Calculated properties

| formula | space group | case | method | remark | result |
|---|---|---|---|---|---|
| triclinic ordered Cd0.75Zn0.25O | P1 | - | MACE-MPA-0 (machine-learned potential) | doubtful: the cells may differ in a second way, such as a distortion that only some of them made, so their differences needn't come from the stated change | formation enthalpy -1.20 eV per atom |
| orthorhombic Mg3B5C | Amm2 | (010) in-plane biaxial strain of +2.4% | DFT-PBE | - | V/N 9.6 Å³/atom |